Calculations on Bi3LaSr3 (P213, No. 198) with r²SCAN+rVV10 yield a conduction-band density-of-states effective mass of 4.5 m_0, a N_c at 300 K of 2.4e+20 cm^-3, a splitting between the lowest and second-lowest conduction bands of 0.00 eV, a hole eff. mass of 0.34 m_0, a m*_DOS,h of 0.63 m_0 and an effective DOS N_v (T = 300 K) of 1.2e+19 cm^-3.